{"compound": "Al(CH3CH(CH2)CH3)2(Cp)* → Al(CH3CH(CH2)CH3)2* + (Cp)* on the Al/Ru-terminated RuAl(110) surface", "method": "r2SCAN+rVV10//rev-vdW-DF2", "remark": "this method puts whole depositions too far uphill; an adsorbate's ring lies on the surface, and has nearly left its metal; the slab's lower magnetic state isn't used", "reaction energy (each species adsorbed separately) [eV]": -0.32}
{"compound": "CH3OH* + Br* → CH3O* + HBr* on Mo(321) (6.3 Br/nm² precoverage)", "system": "1.11 nm² surface supercell", "method": "rev-vdW-DF2", "O-H distance in the transition state (breaking bond) [Å]": 1.15, "H-Br distance in the transition state (forming bond) [Å]": 1.76, "magnitude of the transition state's imaginary frequency (rigid slab) [cm-1]": 45, "net Bader charge on the adsorbate in the transition state [e]": -0.64, "zero-point correction to the forward barrier [eV]": -0.09}
{"compound": "CH2OH* dissociation to HCHO* + H* over ε-TaN(10-11) with N termination", "method": "RPBE//rev-vdW-DF2", "remark": "not checked against measurements", "reaction energy (each species adsorbed separately) [eV]": -1.70}
{"compound": "amorphous oxide with a metal composition of In:Ga:Zn = 3:1:2", "system": "Ga atom (neighbours O at 1.80, 1.89 and 1.90 Å; H at 1.60 Å; nearest metal Zn at 3.05 Å; 1.6 Å from the defect) at an O vacancy holding one H (charge -1; as H on metal; the missing O was bonded to 3 In and 1 Ga; nearest metals In at 2.0 Å, Ga at 2.1 Å, In at 2.2 Å, In at 2.2 Å and Zn at 3.3 Å)", "method": "LAK ΔSCF on r2SCAN geometries", "remark": "not checked against measurements; a learned potential made the glass; it may ionize in a larger cell; metals trap two of the electrons, and in HSE06 such forms are almost never as stable as charge +1; without the cell's charged background, about 0.2 eV higher per unit of positive charge", "core-level Ga 2p binding-energy shift (relative to its element's mean in the defect-free film) [eV]": -0.15}
{"compound": "a single Mo adatom at a close-packed step of Au(100)", "method": "r2SCAN+rVV10", "remark": "the adatom is metastable, as it's lower once it enters or rearranges the surface", "distance to the nearest Au atom (at the step's foot) [Å]": 2.74, "Bader charge (at the step's foot) [e]": 0.83, "magnitude of its Hirshfeld spin moment (at the step's foot) [μB]": 3.70}
{"compound": "the gas-phase reaction H2O + SiCl(OSiH3)3 → HCl + Si(OH)(OSiH3)3", "system": "second reactant: a molecular model of a chloride; surface modeled: silica", "method": "transition-state theory with Eckart tunneling on ωB97M-V//ωB97X-D3(BJ)", "remark": "not checked against measurements", "log10 of the reaction probability per collision (100 °C, high-pressure limit)": -15.4, "log10 of the reaction probability per collision (200 °C, high-pressure limit)": -13.3, "log10 of the reaction probability per collision (300 °C, high-pressure limit)": -11.8, "log10 of the reaction probability per collision (400 °C, high-pressure limit)": -10.8}
{"compound": "CHNH on the Al/Ni-terminated (110) surface of NiAl at an initial Al(CH3) coverage of 5.3 nm⁻²", "system": "0.94 nm² surface supercell", "method": "optB88-vdW//rev-vdW-DF2", "remark": "the same calculation in rev-vdW-DF2 missed its lab check on clean surfaces", "formation energy (against CH4(g), NH3(g) and H2(g)) [eV]": 1.52, "change in adsorption energy from the clean surface (positive if weaker) [eV]": 0.06}
{"compound": "wurtzite GaN", "space_group": "P6_3mc", "system": "F_N–Mg_Ga complex, charge 0, spin 1/2, about C1 symmetry, nucleus: Ga with 3 N at 1.95 to 1.96 Å, with the most spin", "method": "PBEsol on HSE06 geometries", "remark": "this charge is never the stable one; the isotropic part lacks core polarization", "isotropic ⁶⁹Ga hyperfine coupling a [MHz]": 1761, "axial ⁶⁹Ga hyperfine coupling b (A∥ = a + 2b) [MHz]": 77.6}
{"compound": "interstitial H near the Si(001)/HfSiO4 interface", "system": "0.2 Å into the amorphous HfSiO4 from interface 2, the lower (001) face of Si against HfSiO4, bonded to 1 O at charge +1, bonded to 1 Si at charge -1, Fermi level at the VBM of Si, against H2 molecules", "method": "DFT-r2SCAN", "remark": "one site in one model; its depth differs with its charge; not checked against measurements", "formation energy (charge +1) [eV]": 0.33}
{"compound": "α-cristobalite SiO2(101) at a hydroxyl coverage of 4.9 nm⁻² (one OH per silanol Si)", "system": "reaction Ge-O-H* + SiCl4 → Ge-O-SiCl3* + HCl (next cycle's ligand exchange; following O-H* + GeCl4 → O-GeCl3* + HCl and then O-GeCl3* + H2O → O-GeCl2(OH)* + HCl and then O-GeCl2(OH)* + H2O → O-GeCl(OH)2* + HCl and then O-GeCl(OH)2* + H2O → O-Ge(OH)3* + HCl; the grafted Ge is bonded to one O of the surface), 1.63 nm² surface cell", "method": "transition-state theory on RPBE//r2SCAN+rVV10", "remark": "r2SCAN+rVV10 missed its lab check on barriers; a lower path may exist", "log10 of the rate of crossing the barrier in s⁻¹ (from the gas at 1 Torr, per free site, 100 °C)": -16.6, "log10 of the rate of crossing the barrier in s⁻¹ (from the gas at 1 Torr, per free site, 200 °C)": -12.9, "log10 of the rate of crossing the barrier in s⁻¹ (from the gas at 1 Torr, per free site, 300 °C)": -10.4, "log10 of the rate of crossing the barrier in s⁻¹ (from the gas at 1 Torr, per free site, 400 °C)": -8.6}
{"compound": "Li/Ta co-doped rocksalt AlN with 4.17% Li and 4.17% Ta on the cation sites", "system": "fully relaxed, single Al44Li2Ta2N48 SQS", "method": "r2SCAN+rVV10", "volume per cation site [Å³]": 16.79}
{"compound": "the gas-phase silylation VCl4 + Si2H6 → V(SiH3)Cl3 + SiH3Cl", "method": "r2SCAN-D4 on a saddle from the learned potential OrbMol-v2", "remark": "not checked against measurements; DFT didn't confirm this saddle", "transition-state electronic energy relative to the separated reactants (doublet path) [kJ/mol]": 140.1}
{"compound": "a-In-Zn-O (cation ratio In:Zn = 5:1)", "system": "O atom (bonded to 2 In and 2 Zn; 2.67 Å from the defect) at an O vacancy (charge +2; the missing O was bonded to 2 In and 2 Zn; nearest metals Zn at 2.3 Å, In at 2.4 Å, In at 2.4 Å, Zn at 2.7 Å and In at 3.8 Å)", "method": "HSE06 on r2SCAN geometries", "remark": "such values missed their lab check; a learned potential made the glass; the sign means little, as η is near 1", "quadrupole coupling C_Q of ¹⁷O [MHz]": -1.43}
{"compound": "reaction Zr(N(CH3)2)3(Cp)* + H* → Zr(N(CH3)2)2(Cp)* + HN(CH3)2* on Si-terminated ZrSi2(021) (axes c < a < b)", "method": "rev-vdW-DF2", "remark": "this method puts whole depositions too far uphill", "reaction energy (each species adsorbed separately) [eV]": -1.15}
{"compound": "O_i defect in amorphous In-Ga-Zn oxide, cation ratio In:Ga:Zn = 10:1:1", "system": "where, in charge state 0, a peroxide bond joins an O with 2.17 and 2.21 Å bonds to In and an O with 2.16 and 2.24 Å bonds to In, E_F at the conduction band bottom, referenced to half the energy of O2", "method": "DD-PBE0", "remark": "a learned potential made the glass; not checked against measurements, and a related check on crystals missed; one site in one model", "formation energy (charge -2) [eV]": -0.59}
{"compound": "clean Ir(111) single-crystal surface", "system": "ordered monolayer of the phosphonic acid C2H7O3P (R-PO(OH)2 → RPO3H* + ½ H2, R = ethyl), Γ = 4.49 molecules nm⁻², 2/cell", "method": "BEEF-vdW on rev-vdW-DF2 geometries", "remark": "this kind of calculation missed its lab check; such changes were mostly too negative", "change in work function on coating [eV]": -2.25}